Computed values

According to BLYP+SOC, FePt5 (Cmmm) has a density of states within about 0.2 eV of the Fermi energy of 1.052 states/eV per atom, a largest atomic spin magnetic moment of 3.128 μB and a largest magnitude of the atomic orbital moment μL of 0.044 μB.
According to WC+SOC, NaCl-type InP has a density of states within about 0.2 eV of the Fermi energy of 0.547 states/eV per atom and a mean Fermi speed of 7.306 10⁵ m/s.
At the HSE06 level, BaNi2Cd (R-3m) shows a density of states within about 0.2 eV of the Fermi energy of 0.420 states/eV per atom and a mean Fermi speed of 6.805 10⁵ m/s.
According to LDA, Cu2 In1 Rh1 (#123) (under uniaxial strain of +1.2% in the [001] direction) has a density of states within about 0.2 eV of the Fermi energy of 0.229 states/eV per atom, a mean Fermi speed of 6.932 10⁵ m/s, a ΔE vs. the undeformed cell of 0.704 meV atom⁻¹ and a uniaxial tensile stress (negative in compression) of 1.698 GPa.
According to BEEF-vdW, B2 Co2 Hf1 (#139) has a density of states within about 0.2 eV of the Fermi energy of 0.400 states/eV per atom.
At the SCAN level, Au3 Na1 Sn1 Te4 (#215) (remark: doubtful) shows a density of states within about 0.2 eV of the Fermi energy of 0.518 states/eV per atom.
According to rSCAN, Nb1 Si1 (#198) has a density of states within about 0.2 eV of the Fermi energy of 0.429 states/eV per atom.
According to optB86b-vdW, Hf1 Nb2 Se5 Te1 (#8) has a density of states within about 0.2 eV of the Fermi energy of 0.588 states/eV per atom.
According to revTPSS, Be (#194) has a density of states within about 0.2 eV of the Fermi energy of 0.069 states/eV per atom, a Drude plasma energy ħω_p averaged over directions of 5.746 eV, an in-plane Drude plasma frequency of 6.103 eV, a Drude plasma frequency for light polarized along c of 4.954 eV, a ρ0λ averaged over transport directions of 18.95 10⁻¹⁶ Ω m² and a basal-plane resistivity scaling figure of merit (ρ0λ) of 17.31 10⁻¹⁶ Ω m².
At the WC level, Ba1 Cu2 Li1 (#160) shows a density of states within about 0.2 eV of the Fermi energy of 0.677 states/eV per atom and a mean Fermi speed of 3.132 10⁵ m/s.
At the sX-LDA level, ZrAuGa (P63/mmc) shows a density of states within about 0.2 eV of the Fermi energy of 0.624 states/eV per atom.
At the HSE06 level, ZrPdIn (Cmcm) shows a density of states within about 0.2 eV of the Fermi energy of 0.476 states/eV per atom.
According to HSE12s, hexagonal Sc3In has a density of states within about 0.2 eV of the Fermi energy of 1.313 states/eV per atom.
At the r²SCAN level, Ag1 Cd1 Zr6 (#200) shows a density of states within about 0.2 eV of the Fermi energy of 1.086 states/eV per atom.
According to vdW-DF3-opt1, C1 Cd1 Hf2 (#160) has a density of states within about 0.2 eV of the Fermi energy of 0.566 states/eV per atom and a mean Fermi speed of 3.482 10⁵ m/s.
At the mBEEF level, MgTi4SnC2 (P-6m2) shows a density of states within about 0.2 eV of the Fermi energy of 0.419 states/eV per atom.
At the LAK level, Cd1 Zr1 (#129) shows a density of states within about 0.2 eV of the Fermi energy of 0.750 states/eV per atom and a mean Fermi speed of 3.833 10⁵ m/s.
At the OFR2 level, Al1 Co1 Ir1 Ti1 (#47) shows a density of states within about 0.2 eV of the Fermi energy of 0.380 states/eV per atom, a mean Fermi speed of 3.511 10⁵ m/s, a spin polarisation near the Fermi level of 86.51 % and a largest atomic spin magnetic moment of 1.053 μB.
At the LAK level, BaSrMg (Imma) shows a density of states within about 0.2 eV of the Fermi energy of 1.253 states/eV per atom.
At the r2SCAN+SOC level, Ag3 Au1 La2 (#25) (under an applied pressure of 4 GPa) shows a density of states within about 0.2 eV of the Fermi energy of 0.771 states/eV per atom.
According to GGA-PBEsol, IrPtCu (P4/nmm) has a density of states within about 0.2 eV of the Fermi energy of 0.634 states/eV per atom, a G_VRH of 127.9 GPa, an E_VRH of 330.1 GPa, an elastic modulus C11 of 491.6 GPa, an elastic modulus C12 of 144.4 GPa and an elastic modulus C13 of 201.9 GPa.
At the r2SCAN+SOC level, ordered Pd4Te0.5S0.5 (#81) shows a density of states within about 0.2 eV of the Fermi energy of 0.459 states/eV per atom.
According to PBEsol+SOC, C1 Mo2 Si2 Y1 (#123) has a density of states within about 0.2 eV of the Fermi energy of 0.514 states/eV per atom.
According to SOGGA, NbZr2 (P6/mmm) (on the lattice of HfZr2) has a density of states within about 0.2 eV of the Fermi energy of 1.366 states/eV per atom and a mean Fermi speed of 3.221 10⁵ m/s.